compound  symmetry  theory  mixing energy relative to Sn3Si3N8 and Ge3Si3N8 in the Pm structure [meV atom⁻¹]
ordered SnGe0.5Si1.5N4  Pm, No. 6  r²SCAN  20.72